compound	space group	case	theory	remark	result
rhombohedral InGaZnO4 (R3m) with W substituting for 11.1% of the Ga (1.4×10²¹ dopants per cm³)	-	crystal with Ga and Zn in separate layers, periodic array of neutral dopants, at the undoped r2SCAN lattice, site symmetry m, no spin-orbit coupling	LAK on r2SCAN geometries	the same calculation in HSE06 missed its lab check; another form is close in energy, and other methods may prefer it	E_F − E_VBM 3.331 eV; shift of the absorption edge to higher energy 1.352 eV; optical effective mass of electrons m*_opt 0.485 m0; intraband plasma frequency 1.97 eV
gaseous NbCl3(NHMe)	-	name: trichloro(methylamido)niobium	ωB97M-V//ωB97X-D3(BJ)	not checked against measurements	adiabatic ionization energy 7.31 eV
platinum dialuminide (PtAl2)	Fm-3m, no. 225	V(Al) center	r²SCAN	this method missed its lab check on diffusion in compounds	E_m 1.04 eV; activation energy for diffusion (formation + migration), stoichiometric crystal at 300 °C 3.11 eV
pristine C54 TiSi2(001)	-	S atom (in SH; bonded to H, and to Si and Ti of the surface) of reacted H2S (split into SH (on Si and Ti) and H (on Si and Ti)), coverage 0.64 per nm²	r2SCAN+rVV10	the thin slab distorts; the surface is metastable, as it has a lower form; other products may be lower	length of the S–H bond 1.35 Å; adsorbate–surface S–Si bond length 2.34 Å; adsorbate–surface S–Ti bond length 2.57 Å; vertical distance above the highest heavy atom of the adsorbate-free surface 2.0 Å
HfO2/Si(001) interface	-	Si dangling bond (backed by two Si and one O) (charge -1; 0.3 Å into the Si from the interface; nearest its centre are Si at 0.0 Å, O at 1.7 Å and Si at 2.4 Å) in a stack	PBEsol on HSE06 geometries	atoms' shifts narrowly missed their lab check; one small model of the interface	initial-state Hf 4f XPS shift produced by the defect at a single atomic site 4.1 Å from its center -0.03 eV; initial-state O 1s XPS shift produced by the defect at a single atomic site 4.1 Å from its center -0.15 eV
hydroxyl-bearing (111) face of In2O3 (bixbyite structure) with 3.4 OH per nm² in bridging sites	-	band of the symmetric Si-C stretch of CH3 bonded to Si (one mode per cell) at the reacting site after the step O-H* + SiMe3(NMe2) → O-SiMe3* + HNMe2, 1.8 nm² cell	r2SCAN+rVV10	not checked against measurements; noisy force constants; the product may have lower forms	IR intensity per cell from the dynamic dipole normal to the surface 0.0 km/mol
formation of [La(C4H4O6)(H2O)7]⁺ from [La(H2O)9]³⁺ and C4H4O6²⁻ in aqueous solution with release of 2 H2O	-	ligand, in any protonation state: L-tartrate	LC-ωPBE-D3(BJ)/SMD//B3LYP-D4 with no outer waters	the same calculation in ωB97M-V/SMD missed its lab check; the method's mean absolute error on like measurements is 8.8 log units	log10 K_assoc at T = 25 °C 7.8
α-quartz silicon dioxide	P3_221, no. 154	Pt(Si) center, net spin 1 μB at charge -1 and 0 μB at charge -2, in a metastable form at charge -2	DD-r2SCAN	-	ΔQ in the one-dimensional configuration coordinate diagram (-1/-2) 2.87 amu^½ Å; maximum displacement of any atom between the q = -1 and q = -2 geometries 0.26 Å
HfO2 with molybdenum on 12.5% of its cation sites and charge-compensating vacancies on 6.25% of its cation sites, in the polar orthorhombic Pca2_1 phase	-	stress-free, one quasi-random Hf26Mo4O64 cell, single domain, axis 1 the long one and 3 along the polarization as counted from fluorite	LDA	not checked against measurements; functionals disagree widely	piezoelectric constant e33 -1.71 C/m²
MoO3(C3H4O3)²⁻ ion in water solution	-	distorted trigonal bipyramidal, singlet, ligand bound by 1 alcohol O and 1 carboxyl O; ligand, in any protonation state: L-lactate	ωB97M-V/SMD//B3LYP-D4 with no outer waters	-	Mo charge in Knizia's intrinsic atomic orbital scheme 1.82 e; intrinsic atomic orbital charge on the L-lactate ligand -1.33 e; mean q_IAO per oxo ligand -0.83 e
loss of one H from BHOC(CF3)(CHC(CF3)(O))* to form BOC(CF3)(CHC(CF3)(O))* and H* on copper (111)	-	-	harmonic transition-state theory on optB88-vdW//rev-vdW-DF2	the same calculation in rev-vdW-DF2 missed its lab check on barriers	log10 of the rate constant of the forward reaction in s⁻¹ at 200 °C 8.6; log10 of the rate constant of the forward reaction in s⁻¹ at 300 °C 9.6; log10 of the rate constant of the forward reaction in s⁻¹ at 400 °C 10.3; lg(k_rev/s⁻¹) at 300 °C, site-normalised, unit coverages 9.8
amorphous In-Ga-Zn oxide (In:Ga:Zn = 1:2:1)	-	O atom (of a hydroxyl; neighbours Zn at 2.03 Å (which has 4 O), Zn at 2.05 Å (4 O), Zn at 2.17 Å (3 O); H at 0.966 Å; 0.97 Å from the defect) at an O vacancy holding two H (charge +2; as one H on metal and a hydroxyl; the missing O was bonded to 1 In, 2 Ga and 1 Zn; nearest metals Zn at 1.8 Å, In at 2.0 Å, Ga at 2.4 Å, Ga at 2.8 Å and Ga at 3.2 Å)	LAK on r2SCAN geometries	such values missed their lab check; a learned potential made the glass; includes a lasting rearrangement of the glass	¹⁷O C_Q -7.13 MHz; asymmetry parameter of the nuclear quadrupole interaction 0.23
a Ga dangling bond (backed by three N) near the interface of SiO2 on the polar faces of GaN	-	0.7 Å into the GaN from interface 1, the Ga face, (0001), of GaN against SiO2, total charge 0, reaction: Ga• + H2 → Ga-H + H	r2SCAN + transition-state theory with a kT/h prefactor	one path at one site in one model; the released atom ends up bonded, not free; not checked against measurements	log10(k_forward [s⁻¹]), ZPE included, at 125 °C 3.9; log10(k_forward [s⁻¹]), ZPE included, at 400 °C 7.8
the gas-phase dissociative ionization e⁻ + 1-C4H8 → allyl⁺ + CH3 + 2 e⁻	-	parent molecule: 1-butene, allyl: allyl radical	ωB97M-V//ωB97X-D3(BJ)	-	thermochemical threshold at 0 K 11.19 eV
β-Si3N4	P63/m	interstitial Pt, charge +1, spin 1/2, about Ci symmetry, nucleus: Pt with 6 N at 2.40 to 2.67 Å, part of the defect and with the most spin	r2SCAN on HSE06 geometries	transition-metal guests' couplings missed their lab check; the orbital term is left out, and may be large; in a test radical the isotropic part was over 25% off the all-electron value	axial hyperfine parameter b for platinum-195 (defined by A∥ = a + 2b) -240 MHz
V4Al23	P6_3/mmc, no. 194	-	RPBE//rev-vdW-DF2	-	Δ_fH at T = 298 K within the harmonic approximation -0.164 eV per atom